First-principles data

Compound; Space group; System; Method; Result
orthorhombic CaBi₂Ta₂O₉; -; (311) facet; r2SCAN+rVV10; surface energy 1.24 J/m2
Sc5In2O2; Imma; -; r2SCAN meta-GGA; calculated band gap 0.00 eV